Simulation summary

- monoclinic TiSeS4 in P2/m, monoclinic, biaxially strained by -1.2% in the (100) plane: r2SCAN onset of strong absorption (10 per μm) 1.137 eV, reflectance at 589 nm 32.55 %, refractive index at 589 nm 2.830, extinction coefficient at 589 nm 1.454, refractive index at 193 nm 0.938, extinction coefficient at 193 nm 2.224
- rhombohedral Ca2BiSbO6 in R-3, rhombohedral: MS2 onset of strong absorption (10 per μm) 3.257 eV, reflectance at 589 nm 15.99 %, refractive index at 589 nm 2.333, extinction coefficient at 589 nm 0.000, refractive index at 193 nm 1.853, extinction coefficient at 193 nm 1.075
- rhombohedral GaAl2B2Sb5 in R3m, rhombohedral: MGGAC onset of strong absorption (10 per μm) 2.444 eV, reflectance at 589 nm 32.99 %, refractive index at 589 nm 3.685, extinction coefficient at 589 nm 0.220, refractive index at 193 nm 1.241, extinction coefficient at 193 nm 2.671
- GaVO4 in P2/c, on the lattice of GaTaO4: r2SCAN onset of strong absorption (10 per μm) 2.242 eV, reflectance at 589 nm 31.11 %, refractive index at 589 nm 3.499, extinction coefficient at 589 nm 0.275, refractive index at 193 nm 2.025, extinction coefficient at 193 nm 1.633
- triclinic B7N3Sb2As2 in P1, triclinic: r2SCAN onset of strong absorption (10 per μm) 2.830 eV, reflectance at 589 nm 30.43 %, refractive index at 589 nm 3.460, extinction coefficient at 589 nm 0.021, refractive index at 193 nm 2.895, extinction coefficient at 193 nm 2.453
- orthorhombic K2HfHF5 in Amm2, orthorhombic, at 16 gigapascals: B3PW91 onset of strong absorption (10 per μm) 7.677 eV, reflectance at 589 nm 5.494 %, refractive index at 589 nm 1.612, extinction coefficient at 589 nm 0.000, refractive index at 193 nm 1.768, extinction coefficient at 193 nm 0.000
- trigonal YGeTaO6 in P312, trigonal, -3% biaxial strain parallel to (0001), zero out-of-plane strain: r2SCAN onset of strong absorption (10 per μm) 5.056 eV, reflectance at 589 nm 12.40 %, refractive index at 589 nm 2.087, extinction coefficient at 589 nm 0.000, refractive index at 193 nm 2.093, extinction coefficient at 193 nm 0.873
- tetragonal LaSF in P4/nmm, tetragonal: GW (G0W0@HSE06) onset of strong absorption (10 per μm) 4.548 eV, reflectance at 589 nm 16.34 %, refractive index at 589 nm 2.357, extinction coefficient at 589 nm 0.000, refractive index at 193 nm 2.721, extinction coefficient at 193 nm 1.215 [expt.: refractive index 2.06 (tetragonal, PbFCl type, least principal value, immersion)]
- orthorhombic Cd2La3YO8 in Amm2, orthorhombic: TASK onset of strong absorption (10 per μm) 5.224 eV, reflectance at 589 nm 11.31 %, refractive index at 589 nm 2.013, extinction coefficient at 589 nm 0.000, refractive index at 193 nm 2.494, extinction coefficient at 193 nm 0.762
- trigonal CsKTeF6 in P312, trigonal, +1.2% [0001]/[11-20] shear strain: PBEsol onset of strong absorption (10 per μm) 4.300 eV, reflectance at 589 nm 5.591 %, refractive index at 589 nm 1.619, extinction coefficient at 589 nm 0.000, refractive index at 193 nm 1.637, extinction coefficient at 193 nm 0.001
- orthorhombic Al4CO4 in Cmc21, orthorhombic, +6.75% [010]/[100] shear strain: PBEsol onset of strong absorption (10 per μm) 4.933 eV, reflectance at 589 nm 10.01 %, refractive index at 589 nm 1.926, extinction coefficient at 589 nm 0.000, refractive index at 193 nm 2.384, extinction coefficient at 193 nm 0.769 [expt.: unstrained Al4CO4 (orthorhombic): refractive index 2.01 (at 589 nm, greatest principal value)]
- monoclinic ordered MgS0.25Se0.5Te0.25 in C2, monoclinic: GW (G0W0@HSE06) onset of strong absorption (10 per μm) 5.159 eV, reflectance at 589 nm 12.63 %, refractive index at 589 nm 2.103, extinction coefficient at 589 nm 0.000, refractive index at 193 nm 3.200, extinction coefficient at 193 nm 1.235